DFT results

With DD-RSH-CAM, we obtain for the point defect Ge$_{\mathrm{As}}$ in monoclinic diarsenic triselenide (space group P2$_1$/c) (on the 4e site with 3 Se neighbours at a mean 2.42 Å) a minimum Ge–Se interatomic distance in charge state +1 of 2.35 Å, a distance of the Ge atom from the lattice site, charge +1 of 0.53 Å, a minimum Ge–Se interatomic distance in charge state -1 of 2.51 Å and a distance of the Ge atom from the lattice site, charge -1 of 0.15 Å.